Computed values

Within GW (G₀W₀@PBE), NaHF2 (R-3m) is found to have a computed smallest direct gap of 11.50 eV.
Within LDA, alpha-GaPO4 (P3121) (remark: doubtful) is found to have a hole mass (harmonic mean over directions) of 3.434 m_e.